Simulation summary

We ran HISS on a Hf₂TiMoN₂(010) slab (space group No. 38) (3.7 Å thick film) and found that its electronic density of states near the Fermi level (within about 0.2 eV) is 0.402 states/eV per atom.
We ran r2SCAN on the (010) surface of Ag5BiTe6 (space group C2/m) (18.6 Å film) and found that its electronic density of states near the Fermi level (within about 0.2 eV) is 0.564 states/eV per atom.
When a Ti₄O₅(001) slab (space group No. 87) (8.3 Å thick film) is calculated with MS0, the electronic density of states near the Fermi level (within about 0.2 eV) is 0.347 states/eV per atom.
When a (112̄0)-oriented film of Ta₃TiC₄ (around 8 Å thick, {110} surface in the parent cubic setting, substitutional V on the outermost Ta sites) is calculated with PBEsol, the electronic density of states near the Fermi level (within about 0.2 eV) is 0.421 states/eV per atom.